monoclinic hafnium(IV) oxide, H–N complex (H_{i}–N_{i}), charge -1, spin 1/2, about C1 symmetry, nucleus: Hf with 7 O at 2.05 to 2.33 Å and 1 N at 2.28 Å, 2.28 Å from the atom with the most spin by PBEsol on HSE06 geometries (remark: this charge is never the stable one; the isotropic part lacks core polarization) -> ¹⁷⁷Hf Fermi contact hyperfine interaction -12.3 MHz, ¹⁷⁷Hf anisotropic hyperfine parameter b (A∥ = a + 2b) 2.28 MHz